DFT results

r²SCAN run on amorphous InGaZnO₄, O atom (bonded to 2 In and 1 Ga; to 2 In, 1 Ga and 1 Zn without the defect; 3.88 Å from the defect) at interstitial H (charge -1; as a hydroxyl; nearest metals Zn at 2.4 Å, In at 2.6 Å, In at 2.6 Å, Zn at 2.8 Å and In at 3.2 Å) (remark: such values missed their lab check; a learned potential made the glass; it may ionize in a larger cell; metals trap two of the electrons, and in HSE06 such forms are almost never as stable as charge +1; includes a lasting rearrangement of the glass) finished: oxygen-17 quadrupolar coupling C_Q = 5.05 MHz, η_Q = 0.35